Calculated properties

Within r²SCAN, Ti4CN3 in Pmmm, #47 (at p = 3 GPa) is found to have a density of electronic states g(E) within roughly 0.4 eV on either side of the Fermi level of 0.356 states/eV per atom.

Within optB86b-vdW, hexagonal Ti5Si3 (remark: doubtful: the average over energy may be far from the value at the Fermi level itself, and can even change the other way) is found to have a density of electronic states g(E) within roughly 0.4 eV on either side of the Fermi level of 0.695 states/eV per atom.